First-principles data

1. C2(ads) → 2 C(ads) on CoSi$_{2}$(111) (Si termination): optB88-vdW//rev-vdW-DF2 (remark: not checked against measurements; the surface itself rearranges) reaction energy relative to isolated adsorbed species, without coadsorbate interactions 1.60 eV
2. glassy InGaZnO$_{4}$, Ga atom (with a share of the trapped electrons; neighbours O at 1.94, 1.94, 1.96 and 2.03 Å; nearest metal Ga at 2.49 Å; 2.66 Å from the defect) at an O vacancy holding one H (charge -1; as H on metal; the missing O was bonded to 2 Ga and 1 Zn; nearest metals Ga at 1.9 Å, Zn at 2.1 Å, Ga at 2.7 Å, Ga at 3.1 Å and Zn at 3.4 Å): HSE06 ΔSCF on r2SCAN geometries (remark: not checked against measurements; a learned potential made the glass; it may ionize in a larger cell; metals trap two of the electrons, and in HSE06 such forms are almost never as stable as charge +1; without the cell's charged background, about 0.2 eV higher per unit of positive charge) ΔBE(Ga 2p) relative to the Ga mean in the defect-free film -0.89 eV
3. tantalum disilicide in P6$_{2}$22, hexagonal, cobalt diffusing by the vacancy mechanism, occupying the Ta lattice site, associated with a missing Ta atom: RPBE on r2SCAN geometries (remark: not checked against measurements) solute–vacancy binding energy (positive = attractive) 0.15 eV
4. amorphous 2:1:3 indium-gallium-zinc oxide, O atom (bonded to 2 In and 2 Zn; 2.60 Å from the defect) at an O vacancy (charge +2; the missing O was bonded to 1 In, 1 Ga and 2 Zn; nearest metals Zn at 2.1 Å, Zn at 2.1 Å, In at 2.4 Å, Ga at 2.6 Å and In at 3.0 Å): LAK on r2SCAN geometries (remark: such values missed their lab check; a learned potential made the glass) ¹⁷O quadrupole coupling constant (C_Q) 1.41 MHz
5. p(2×1)-O/Mo(110) (0.5 ML, threefold hollow), C atom (bonded to 3 H and C) of intact adsorbed BuOH, surface concentration Γ = 0.89 nm⁻²: r2SCAN on r2SCAN+rVV10 geometries ground-state Bader charge of C 0.03 e
6. Pt(001)/P4mm-PbTiO$_{3}$(001)/Pt(001) junction in short circuit, ferroelectric thickness 17 cation layers, TiO$_{2}$ terminal planes, -1% strain along both in-plane axes, fcc platinum contacts strained to match the film, ideally abrupt interfaces, one domain: TASK on r2SCAN+rVV10 geometries (remark: not checked against measurements) internal electric field along the film normal (positive along the polarization) -0.3 MV/cm
7. amorphous InZnO_x (In/Zn = 1/5), O atom (bonded to 1 In and 3 Zn at 2.03 to 2.21 Å), undefected host, quenched structure no. 2: LAK on r2SCAN geometries (remark: such values missed their lab check; a learned potential made the glass) ¹⁷O quadrupole coupling constant (C_Q) -2.01 MHz
8. SiOCH model surface of methylated a-SiO$_{2}$ (2.8 Si-CH$_{3}$/nm², 1.4 OH/nm²), reaction [C2H3O2]* + Ru(cymene)(chd) → [C2H3O2]Ru(cymene)* + chd (Ru(cymene)(chd) = (1,3-cyclohexadiene)(p-cymene)ruthenium) at a full inhibitor layer of acetic acid (bound by AcOH + OH* → C2H3O2* + H2O; 0.7 per nm²), 1.45 nm² periodic slab model: ωB97M-V//r2SCAN+rVV10 (remark: not checked against measurements; from a constrained structure, not a true saddle; one patch of a glass that a learned potential made; the constraint may raise the top; the slab may have a lower form; the true top may be higher) apparent activation energy relative to the separated reactants 2.62 eV, reaction barrier from the adsorbed state 3.51 eV
9. perovskite CaTiO3, (111) film at -2% biaxial strain, space group P21/c: PBEsol (remark: not checked against measurements) strain energy referenced to the fully relaxed, stress-free cell 40.7 meV per formula unit, mean in-plane stress (positive for tension) -6.7 GPa
10. HI adsorbed on Ni/Si-terminated NiSi(010) (axes b < a < c): RPBE//rev-vdW-DF2 (remark: the same calculation in rev-vdW-DF2 missed its lab check) adsorption energy, with more negative values meaning stronger binding 0.09 eV
11. titanium disilicide in Fddd, orthorhombic, O$_\text{i}$ center, lowest-energy site, O referenced to H$_{2}$O with H$_{2}$ as by-product: RPBE on rescaled r2SCAN geometries (remark: not checked against measurements) dissolution energy neglecting zero-point vibrations 1.83 eV, impurity solution energy after r2SCAN zero-point correction 1.62 eV
12. zinc-blende AlAs in F-43m, interstitial O, neutral: r2SCAN (remark: rough, as an atom is too loosely held to be harmonic) O–Al stretching force constant for the nearest Al atom 22.7 eV/Å², O–As stretching force constant for the nearest As atom 22.9 eV/Å², bond-stretching force constant between oxygen and its 2nd closest arsenic atom 1.6 eV/Å², bond-stretching force constant between oxygen and its 2nd closest aluminum atom 0.2 eV/Å², k$_{stretch}$(O–Al) for the 3rd nearest Al 0.3 eV/Å²
13. zinc blende AlN with Y on 16.7% of the cation sites, stress-free, one quasi-random Al40Y8N48 cell: r2SCAN+rVV10 cell volume normalised by the number of cation sites 22.91 Å3
14. T-phase (P42/nmc) Hf$_{0.5}$Zr$_{0.5}$O$_{2}$ (110) film with 8 layers of metal ions and vacuum on both sides, indexed using lattice parameters 3.6, 3.6 and 5.2 Å, alternating planes of hafnium and zirconium, uptake of 2 H$_{2}$O per 26 Å² cell on each face: one-shot HSE06 on r2SCAN+rVV10 orbitals and geometries (remark: not checked against measurements; it may have no barrier to the lower form; sensitive to the arrangement of H; only metastable; the k-mesh can miss a band edge) EA (bulk band edge, mean of both faces) 0.70 eV
15. second intermediate in the aqueous cleavage of the Si-O bond of SiF3-OAs(OH)2 (a cluster model of arsenic-doped oxide) by acid hydrolysis with H3O⁺, 3 further explicit waters, etchant at 1 mol/L, associative path; at this point: adduct: ωB97M-V/SMD//B3LYP-D4 WBI(Si–O_leaving) 0.67, IAO charge on the central Si atom 1.98 e, q$_{IAO}$(leaving O) -0.95 e
16. gas-phase dissociative ionization e⁻ + AlMe2(SiMe3) → AlMe(SiMe3)⁺ + CH3 + 2 e⁻: r2SCAN-D4//ωB97X-D3(BJ) (remark: not checked against measurements) thermochemical threshold at 0 K 8.91 eV
17. gas-phase reaction GeF3(OH) → GeF3 + OH: ωB97M(2)//PBE0-D3(BJ) (remark: not checked against measurements) BDE_298 436.9 kJ mol⁻¹
18. gaseous SiOBr2, name: dibromooxosilicon: r2SCAN-D4//ωB97X-D3(BJ) (remark: not checked against measurements) EA_vert 0.67 eV, EA_ad 2.12 eV, first VDE of the corresponding monoanion 3.20 eV
19. GaN(0001), with OH on three in four of the top Ga atoms and H2O on the rest, reaction O-H* + Hf(NMe2)4 → O-Hf(NMe2)3* + HNMe2 (first ligand exchange), 1.05 nm² cell: transition-state theory on rev-vdW-DF2//r2SCAN+rVV10 (remark: r2SCAN+rVV10 missed its lab check on barriers; a barrierless path may exist; a lower path may exist; the polar slab has an unscreened field) log10 k$_{ads}$→TS (k in s⁻¹) at 100 °C 8.6, log10 k$_{ads}$→TS (k in s⁻¹) at 200 °C 9.5, log10 k$_{ads}$→TS (k in s⁻¹) at 300 °C 10.1, log10 k$_{ads}$→TS (k in s⁻¹) at 400 °C 10.5
20. clean tungsten (110) surface, reaction Hf(OiPr)4 → Hf(OiPr)3* + OiPr* (Hf(OiPr)4 = tetraisopropoxohafnium) at a full inhibitor layer of butanethiol (bound by BuSH → C4H9* + S* + ½ H2; 2.7 per nm²), less one molecule per cell,, 1.48 nm² supercell, gas pressure 10 Pa: transition-state theory on optB88-vdW//r2SCAN+rVV10 (remark: not checked against measurements; a higher saddle may lie on the way; an unconfirmed saddle; the inhibitors move aside, over an unknown barrier; the product can fall back, so it assumes a further step that takes 1 s; with estimated vibrations) log₁₀ of the net reaction rate per surface site (s⁻¹) at 150 °C, side reactions ignored -8.7, log₁₀ of the net reaction rate per surface site (s⁻¹) at 250 °C, side reactions ignored -7.0, log₁₀ of the net reaction rate per surface site (s⁻¹) at 350 °C, side reactions ignored -6.4
21. gaseous Rh(CO)(py), name: carbonyl(pyridine)rhodium: ωB97M-V//ωB97X-D3(BJ) (remark: not checked against measurements) EA_ad (rearranged anion structure) 1.00 eV
22. T-phase (P42/nmc) HfO$_{2}$ (001) film with 6 layers of metal ions and vacuum on both sides, Miller indices referred to a 3.6 × 3.6 × 5.2 Å cell, 4 H$_{2}$O adsorbed per 25 Å² surface cell on each side: r2SCAN+rVV10 (remark: not checked against measurements; the film left that phase as it relaxed, and what it became depends on the search) surface excess energy per unit area relative to the parent crystal and gaseous H$_{2}$O at 0 K, averaged over both sides -1.403 J/m^2, relative energy ΔE taking the bulk m-phase (P21/c) and isolated H$_{2}$O at 0 K as zero -243.3 meV per cation
23. an isolated pair of neutral K and Kr atoms, lowest electronic state found, spin-unrestricted: scalar-relativistic r2SCAN ⟨S²⟩ at 1.2 Å 0.78, ⟨S²⟩ at 1.3 Å 0.88, ⟨S²⟩ at 1.4 Å 0.76, ⟨S²⟩ at 1.5 Å 0.75, ⟨S²⟩ at 1.6 Å 0.75, ⟨S²⟩ at 1.8 Å 0.75
24. Pt2CuAl in P4/mmm, r2SCAN structure: PBEsol + Boltzmann transport with a constant mean free path (remark: the same calculation in r2SCAN missed its lab check) single-band carrier concentration at 295 K from the absolute value of the mean R$_{H}$ 1.03 ×10²² cm⁻³, Hall-effect mobility at 295 K per nm of carrier mean free path 2.86 cm²/Vs